{"compound": "SrLa2Al2TiO9", "space_group": "P3c1", "system": "interstitial Ag", "method": "the study of a defect (r2SCAN, against HSE06's band edges)", "defect formation energy (DFE) with EF at the center of the band gap, under defect-favoring growth conditions [eV]": 6.81, "mid-gap formation enthalpy ΔHf of the Ag interstitial (Δμ_Ag = 0 relative to the element) [eV]": 6.81}
{"compound": "(102)-oriented Th₂Zn₆Lu₂O₆S₇ surface", "space_group": "Amm2, orthorhombic", "method": "r²SCAN", "surface energy γ [J/m2]": 0.83}
{"compound": "Al₂MgLiSbTe₃", "space_group": "Cm, monoclinic", "method": "r2SCAN+rVV10", "bulk modulus [GPa]": 39}
{"compound": "Ag2HgSiSeS3", "space_group": "Cm", "system": "(110) surface", "method": "r²SCAN", "surface energy γ [J/m2]": 0.30}
{"compound": "AlGaTlKSe₄", "space_group": "P4̄2c, tetragonal", "method": "HSE", "net magnetic moment μ [μ_B/atom]": 0.00}
{"compound": "W₂FeBa₃O₁₂", "space_group": "C2/c, monoclinic", "method": "r2SCAN+U", "net magnetic moment μ [μ_B/atom]": 0.00}
{"compound": "cesium ferrate", "space_group": "Pnma, orthorhombic", "method": "r2SCAN+U", "theoretical density [g/cm³]": 4.36}
{"compound": "Ba3LaNi8SiAs7", "space_group": "P4mm", "method": "r²SCAN", "net magnetic moment μ [μ_B/atom]": 0.00}
{"compound": "Cu₅Y₃", "space_group": "Cmcm, orthorhombic", "method": "r²SCAN", "theoretical density [g/cm³]": 6.35, "energy above the lowest-energy combination of other phases [meV per atom]": 13, "cohesive energy (E_coh) [eV per atom]": 4.21, "total density of states (TDOS) at EF [per eV per atom]": 0.56}
{"compound": "AlTlRbCsS₄", "space_group": "C2/c, monoclinic", "method": "r²SCAN", "formation enthalpy [eV per atom]": -1.17}
{"compound": "Sc₁₅RbO₄", "space_group": "P6̄m2, hexagonal", "method": "GGA-PBEsol", "theoretical density [g/cm³]": 3.58, "energy above the lowest-energy combination of other phases [meV per atom]": 91}
{"compound": "GaScO₃", "space_group": "R3̄, rhombohedral", "method": "HSE06+D3", "calculated band gap [eV]": 6.31}
{"compound": "GaAlB₂O₆", "space_group": "R3̄, rhombohedral", "method": "HSE", "calculated band gap [eV]": 7.02}
{"compound": "InLi₅Te₃", "space_group": "Pnma, orthorhombic", "method": "r2SCAN+rVV10", "formation enthalpy [eV per atom]": -0.97}
{"compound": "NiK₂Sb₂", "space_group": "Cmcm, orthorhombic", "method": "r²SCAN", "formation enthalpy [eV per atom]": -0.44}
{"compound": "Hg₂V₆Ta₃B₁₆", "space_group": "R3̄m, rhombohedral", "method": "r²SCAN", "net magnetic moment μ [μ_B/atom]": 0.00}
{"compound": "hexachlorobenzene (C₆Cl₆)", "method": "r2SCAN+rVV10", "net magnetic moment μ [μ_B/atom]": 0.00}
{"compound": "MoSc₃O₇", "space_group": "C222₁, orthorhombic", "method": "r2SCAN+U", "remark": "the magnetic order is undecided", "net magnetic moment μ [μ_B/atom]": 0.09}
{"compound": "MoLiTe₂Cl", "space_group": "R3m, rhombohedral", "method": "HSE", "calculated minimum direct band gap [eV]": 1.18, "calculated E_gap with SO coupling [eV]": 0.86}
{"compound": "HfRaN₂", "space_group": "Pbca, orthorhombic", "method": "r²SCAN", "G [GPa]": 37, "Young's modulus (Y) [GPa]": 95}
{"compound": "(110)-oriented molybdenum iron boride surface", "space_group": "P4/mbm, tetragonal", "method": "r²SCAN", "surface energy γ [J/m2]": 3.44}
{"compound": "Rh2WO6", "space_group": "P-31m", "system": "(2-1-12) surface", "method": "GGA-PBEsol", "surface energy γ [J/m2]": 1.62}
{"compound": "Ti₂MgN₃", "space_group": "P3̄m1, trigonal", "method": "GGA-PBEsol", "⟨γ⟩_Wulff [J/m2]": 1.32, "Wulff area ratio A_{hkl}/A_total for the dominant form [%]": 100, "ECS flatness": 1, "equilibrium crystal shape (ECS) elongation": 1.02, "sphericity of the Wulff shape": 0.81, "formation energy E_f of 5 nm NPs [eV per atom]": -1.505}
{"compound": "Pd5B", "space_group": "P21/c", "method": "r²SCAN", "G [GPa]": 43, "Young's modulus (Y) [GPa]": 119}